First-principles data

Formula  Case  Theory  Remark  Result
O vacancy with added S near the amorphous SiO$_{2}$/amorphous InGaZnO$_{4}$ interface (model 2)  6.6 Å into the amorphous InGaZnO4 from interface 1  r2SCAN meta-GGA  one site in one model; a metastable level in HSE06; the glass itself may hold the carrier; the same calculation in HSE06 missed its lab check  transition level above valence band of amorphous InGaZnO4 (+2/+1) 1.13 eV
an O vacancy with added N near the interface of amorphous Al2O3 on amorphous InGaZnO4  0.4 Å into the amorphous Al2O3 from interface 2  r2SCAN meta-GGA  one site in one model; includes a wider rearrangement of the stack; the same calculation in HSE06 missed its lab check  transition level above valence band of amorphous InGaZnO4 (+2/-1) 1.02 eV